DFT results

crystal & symmetry & system & method & remark & result \\
\hline
NH$_2$/NH-terminated amorphous Si$_3$N$_4$ (4.3 NH$_2$/nm², 4.3 NH/nm²) & - & tricarbonyl(trimethylenemethane)ruthenium adsorbed on a full inhibitor layer of methanesulfonic acid (bound by MeSO3H + NH2* → CH3SO3* + NH3; 3.4 per nm²), less one molecule per cell,, surface cell area 1.16 nm² & ωB97M-V//r2SCAN+rVV10 & not checked against measurements; one patch of a glass that a learned potential made; the slab has a lower form & molecular adsorption energy (negative if bound) -0.71 eV \\
gas-phase reaction H2O + SiCl(OSiH3)3 → HCl + Si(OH)(OSiH3)3 & - & second reactant: a molecular model of a chloride; surface modeled: silica & PBE0-D3(BJ)//ωB97X-D3(BJ) & not checked against measurements & activation enthalpy at 298 K (from separated reactants, singlet path) 65.1 kJ/mol \\
ZnInGaO$_4$ (IGZO) & R3m, No. 160 & Li at the Ga position, ordered structure, charge state -2, phonon-carrier scattering neglected, defect concentration 1×10²⁰ cm⁻³, directionally averaged & r2SCAN + T-matrix and Boltzmann transport & this method missed its lab check on dopants that give free carriers; the defect's scattering is probably a little low; the real, disordered material conducts heat much less well & lattice thermal conductivity at 200 K 34.0 W/(m K); lattice thermal conductivity at 400 K 15.3 W/(m K); lattice thermal conductivity at 600 K 9.97 W/(m K) \\
CNH(ads) on Si-terminated WSi$_2$(112), tetragonal phase & - & - & rev-vdW-DF2 & the surface itself rearranges & net Bader charge on the adsorbate -2.11 e; work function change on adsorption (one adsorbate per 1.24 nm²) -0.28 eV; highest harmonic wavenumber of the adsorbate 3339 cm-1 \\
the aqueous cleavage of the Si-O bond of C8H24O4Si4 (SMILES C[Si]1(C)O[Si](C)(C)O[Si:1](C)(C)[O:2][Si](C)(C)O1, between its mapped atoms) by acid hydrolysis with H3O⁺ & - & 3 further explicit waters, etchant at 1 mol/L, associative path & LC-ωPBE-D3(BJ)/SMD//B3LYP-D4 & this method missed its lab check; probably too high, as the hydronium must stay beside the bond & Gibbs energy barrier at 25 °C (largest rise from the reactants or any minimum reached first) 98.3 kJ/mol; log10 of the Eyring rate per bond in s⁻¹ (25 °C, 1 mol/L of etchant) -4.4 \\
the gas-phase reaction Al(CH3)ClF → AlCl + CH3F & - & - & PBE0-D3(BJ) & not checked against measurements & reaction enthalpy at 298 K 336.5 kJ/mol; reaction entropy at 298 K and 1 bar 119 J/(mol K) \\
gas-phase DEA channel GeH(NH$_2$)$_2$ + e⁻ → GeH(NH$_2$)⁻ + NH$_2$ & - & - & PBE0-D3(BJ)//ωB97X-D3(BJ) & not checked against measurements & thermochemical threshold energy at 0 K 1.67 eV \\
GaN & P63mc & slip by 1/3[-12-10] on (10-10), between atomic planes 1.86 Å apart, under 3% tensile strain along the plane's normal, counting the work against that constant stress & LDA on r2SCAN geometries & not checked against measurements & unstable stacking fault energy (relaxed only along the normal) 2329 mJ/m² \\
amorphous In-Ga-Zn oxide (In:Ga:Zn = 1:1:4) & - & Zn atom (bonded to 4 O at 1.94 to 1.99 Å), defect-free, quenched sample 1 & LAK on r2SCAN geometries & such values missed their lab check; a learned potential made the glass & quadrupole coupling C_Q of ⁶⁷Zn 15.1 MHz \\
4H-carborundum & P6$_3$mc, No. 186 & Cl at the C position neighboring B at the Si position, 4H polytype, 0 charge state, C1 symmetry & HSE06 at r2SCAN's lattice & - & mean distance from B to 3 C neighbours (for the defect's B) 1.646 Å \\
beta-Ga2O3 & C2/m & Li on Ga's site, tetrahedral Ga site, charge -2, no free-carrier scattering, 1e20 defects/cm³, axes b < c < a & r2SCAN + T-matrix and Boltzmann transport & this method missed its lab check on dopants that give free carriers; the defect's scattering is probably a little low; the change in the bonds probably reaches beyond the atoms calculated & lattice thermal conductivity at 300 K (along a) 13.0 W/(m K); lattice thermal conductivity at 300 K (along b) 20.0 W/(m K); lattice thermal conductivity at 300 K (perpendicular to a and b) 16.4 W/(m K) \\
Ge (germanium) & P6$_3$/mmc, No. 194 & Ge-site Al substitution at the I3 (T2) fault lying in the (0001) plane, defect charge of -1 & PBEsol on rescaled r2SCAN geometries (VASP) & not checked against measurements & segregation energy (on the site nearest the fault plane, negative if bound) 0.004 eV; segregation energy (on the lowest site near the fault, negative if bound) 0.000 eV \\